DFT results

Boltzmann equation in the hybrid HSE06 gives CrF₄Na (space group P2₁/c, #14) a share of the lattice thermal conductivity that is tunnelling between modes at 300 K by the Boltzmann equation in HSE06 of 32.38 % and a mean width of the phonons, as a share of their frequency, at 300 K by the Boltzmann equation in HSE06 of 5.03 %.
Boltzmann equation in the hybrid HSE06 gives Ni2SiO4 (space group Fd-3m) a share of the lattice thermal conductivity that is tunnelling between modes at 300 K by the Boltzmann equation in HSE06 of 2.00 % and a mean width of the phonons, as a share of their frequency, at 300 K by the Boltzmann equation in HSE06 of 1.00 %.